Simulation summary

* Si vacancy near the 4H-SiC/nitrided SiO₂ interface, polar faces, 5.8 Å into the 4H-SiC from interface 1, the Si face, (0001), of 4H-SiC against nitrided SiO2, at a site bonded to 4 C: TASK (remark: one site in one model; the defect moves or rebonds away from this site; includes a wider rearrangement of the stack; the same calculation in HSE06 missed its lab check) E(+2/+1) − EV in terms of the 4H-SiC valence band edge 1.10 eV, E(+1/0) − EV in terms of the 4H-SiC valence band edge 1.74 eV